| formula | symmetry | case | method | cleavage energy [J/m²] |
|---|---|---|---|---|
| GeTe | Ibam | sheet, 1 layer | rev-vdW-DF2 | 0.2 |